We ran r²SCAN+rVV10 on tetragonal FeKBr4 (I4_1/a) and found that its atomic volume is 33 Å3/atom.
We ran DFT-r2SCAN on Heusler MnRh2Ge and found that its site magnetic moment (max.) is 3.87 Bohr magnetons, its magnetization is 1.06 T, its magnitude of the spin polarization at the Fermi level is 83 % and its FM stabilisation energy against the most favourable competing order is 145 meV per magnetic atom. In experiments on it, the saturation moment per atom is 1.07 μB (L2_1).